## Langmuir-Hinshelwood step hfac* + N2H4* → Hhfac* + NH2NH* on Cu(111), Hhfac: hexafluoroacetylacetone (enol), hfac: hexafluoroacetylacetonate
rev-vdW-DF2 results
remark: not checked against measurements
reaction energy (each species adsorbed separately): 0.16 eV